DFT results

Li₂CrBr₄ (C2/m, #12), (010) biaxial strain, ε = +0.8% | CHGNet 0.3.0 (machine-learned potential) | volume 24.5 Å³ per atom
Ba₄NiAgO₈ (Cmmm, #65) | SevenNet-0 (machine-learned potential) | shear modulus (Hill average) 35.00 GPa | Young's modulus (Hill average) 89.90 GPa | Poisson's ratio (Hill average) 0.284 | longitudinal speed of sound in a polycrystal 4.330 km/s | transverse speed of sound in a polycrystal 2.377 km/s | elastic Debye temperature 312.1 K
Cs₂Rb₂KCuAs₂ (R-3m, #166) | DFT-HSE06 | calculated smallest direct gap 1.363 eV | hole mass (harmonic mean over directions) 1.544 m_e
FeSbTe (P2₁/c, #14), uniaxial strain ∥ [100]: +1.5% | DFT-r2SCAN (remark: doubtful) | mean electron effective mass 2.74 electron masses